Calculated properties

Calculations on TaReMoP3 (space group Cm, #8) with PBEsol+DMFT yield a largest lasting moment of a d shell in the paramagnet of 0.051 μB, a largest instantaneous moment of a d shell of 1.718 μB and a mass enhancement of the quasiparticles of 1.030. With PBEsol+DMFT, we obtain for PdPtSn2S8 (space group P-1) a largest lasting moment of a d shell in the paramagnet of 0.000 μB and a largest instantaneous moment of a d shell of 0.988 μB. With PBEsol+DMFT, we obtain for TaMoB2 (space group C2, #5) a largest lasting moment of a d shell in the paramagnet of 0.090 μB, a largest instantaneous moment of a d shell of 1.706 μB and a mass enhancement of the quasiparticles of 1.043. With PBEsol+DMFT, we obtain for V (space group Fddd) a largest lasting moment of a d shell in the paramagnet of 0.248 μB, a largest instantaneous moment of a d shell of 1.900 μB and a mass enhancement of the quasiparticles of 1.302. Calculations on Ag2Ni3As (space group R-3m) with PBEsol+DMFT yield a largest lasting moment of a d shell in the paramagnet of 0.155 μB, a largest instantaneous moment of a d shell of 0.979 μB and a mass enhancement of the quasiparticles of 1.631. With PBEsol+DMFT, we obtain for VTaCSe2 (space group P3m1, #156) ((11-20)-plane biaxial strain: +1.5%, cell clamped out of plane) a largest lasting moment of a d shell in the paramagnet of 0.082 μB, a largest instantaneous moment of a d shell of 1.789 μB and a mass enhancement of the quasiparticles of 1.131. With PBEsol+DMFT, we obtain for L12 FeCu3 (remark: not the ground state) a largest lasting moment of a d shell in the paramagnet of 2.518 μB and a largest instantaneous moment of a d shell of 2.678 μB. Calculations on CaLuCo2Ge2 (space group C2/m, #12) with PBEsol+DMFT yield a largest lasting moment of a d shell in the paramagnet of 0.261 μB, a largest instantaneous moment of a d shell of 1.442 μB and a mass enhancement of the quasiparticles of 1.397. With PBEsol+DMFT, we obtain for MnCo3Ga4 (space group P4/mmm, #123) (+3% [001] uniaxial strain) a largest lasting moment of a d shell in the paramagnet of 2.726 μB and a largest instantaneous moment of a d shell of 3.100 μB. With PBEsol+DMFT, we obtain for TaV4 (space group I4/m) a largest lasting moment of a d shell in the paramagnet of 0.352 μB, a largest instantaneous moment of a d shell of 1.917 μB and a mass enhancement of the quasiparticles of 1.325. Calculations on AgNi2AlO4 (space group I-42m, #121) (under biaxial strain of -1.2% in the (110) plane) with PBEsol+DMFT yield a largest lasting moment of a d shell in the paramagnet of 1.907 μB and a largest instantaneous moment of a d shell of 1.936 μB. With PBEsol+DMFT, we obtain for VSn (space group I4/mmm, #139) a largest lasting moment of a d shell in the paramagnet of 0.298 μB, a largest instantaneous moment of a d shell of 1.922 μB and a mass enhancement of the quasiparticles of 1.312.